compound  space group  functional  result
Sr₂ScAlSe₅  Cmc2₁, No. 36  r2SCAN+rVV10  Vzz(Sc) 0.88 ×10²¹ V/m²; asymmetry parameter of the electric field gradient at Sc 0.77; absolute value of the nuclear quadrupole coupling constant of scandium 4.71 MHz; maximum scandium nuclear quadrupole resonance (NQR) frequency 0.944 MHz; Vzz(Al) -1.44 ×10²¹ V/m²; asymmetry parameter of the electric field gradient at Al 0.78
CuMgMn₃O₈  C2/m, No. 12  r2SCAN+U  Js 0.65 T
NbVO₄  P2/c, No. 13  r2SCAN+U  DOS effective mass md* of the conduction band 6.2 m_0; effective density of states for electrons at T = 300 K 3.9e+20 cm⁻³; ΔE to next CB (same spin) 0.00 eV; hole eff. mass 6.6 m_0; mh* (DOS) 7.6 m_0; Nv at 300 K 5.3e+20 cm⁻³
EuRu₂Si₂  I4/mmm, No. 139  r²SCAN  intensity reflection coefficient at 450 nm 42 %; intensity reflection coefficient at 550 nm 45 %; intensity reflection coefficient at 633 nm 45 %; intensity reflection coefficient at 650 nm 45 %
Ba₂LaWO₆  P2₁/c, No. 14  r2SCAN+U  nearest-neighbour W–O distance 1.93 Å; nearest-neighbour La–O distance 2.34 Å; nearest-neighbour Ba–O distance 2.73 Å
NaTlUS₃  P2₁/m, No. 11  HSE06  calculated lowest direct bandgap 1.95 eV
CaGa₂SnO₆  R3, No. 146  r²SCAN  electron occupation of the 4s subshell per gallium atom 0.6; gallium 4s band centre (filled states only, valence band top at zero) -5.51 eV; electron occupation of the 4p subshell per gallium atom 0.8; gallium 4p band centre (filled states only, valence band top at zero) -3.19 eV; electron occupation of the 5s subshell per tin atom 0.7; tin 5s band centre (filled states only, valence band top at zero) -5.85 eV
Mg₆AlBi  Amm2, No. 38  r²SCAN  electron occupation of the 3p subshell per aluminum atom 3.2; mean energy of the filled aluminum 3p states measured from the Fermi level -2.68 eV; electron occupation of the 6s subshell per bismuth atom 1.9; mean energy of the filled bismuth 6s states measured from the Fermi level -11.45 eV; electron occupation of the 6p subshell per bismuth atom 4.4; mean energy of the filled bismuth 6p states measured from the Fermi level -3.48 eV
monoclinic MnSb₂S₄  C2/m, No. 12  r2SCAN+rVV10 shifted to the HSE06 gap  calculated blueshift of the absorption onset from the bandgap 0.37 eV; threshold energy for direct absorption of 10 per micrometer 2.57 eV; direct absorption coefficient at 589 nm 0.28 per μm; limiting efficiency of a 0.5-micrometre-thick solar cell based on the direct absorption spectrum 15.7 %
Cu2NiS3  Cc  r²SCAN  largest on-site spin moment (sphere-integrated) 0.95 μ_B; E(best non-AM order) − E(best AM order) -4.1 meV per magnetic atom
Mg₃In₂Sn₄  C2/m, No. 12  r²SCAN  imaginary part of the dielectric constant due to interband transitions at 0.5 eV 165; imaginary part of the dielectric constant due to interband transitions at 0.75 eV 127; imaginary part of the dielectric constant due to interband transitions at 1 eV 89; imaginary part of the dielectric constant due to interband transitions at 1.25 eV 59; imaginary part of the dielectric constant due to interband transitions at 1.5 eV 46; imaginary part of the dielectric constant due to interband transitions at 2 eV 26
TlPuGeS₄  P1̄, No. 2  r2SCAN+rVV10  Nv at 300 K 7e+20 cm⁻³; splitting between the top valence band and the next same-spin band 0.05 eV; energy separation between the spin-up and spin-down valence-band maxima 0.96 eV
Cs₂CuPuI₆  C2/m, No. 12  r2SCAN+rVV10  electron mass parallel to the b-axis 12 m_0; me* along c 13 m_0
Ca₂Rh₅SnSi₂  P4/mbm, No. 127  r²SCAN  Vzz(Ca) -2.33 ×10²¹ V/m²; asymmetry parameter of the electric field gradient at Ca 0.77; absolute value of the nuclear quadrupole coupling constant of calcium 2.30 MHz; maximum calcium nuclear quadrupole resonance (NQR) frequency 0.462 MHz; Vzz(Sn) 11.4 ×10²¹ V/m²; asymmetry parameter of the electric field gradient at Sn 0.00
cubic Rb₂KFeF₆  -  r2SCAN+U  rigidity modulus 17.7 GPa; elastic modulus (E) 46.6 GPa; Poisson's ratio 0.31; D_calc 3.61 g/cm3; bulk modulus 41.9 GPa; universal anisotropy index A^U 2.4
Ni2Pt  Cmcm  r²SCAN  nearest-neighbour Ni–Pt distance 2.55 Å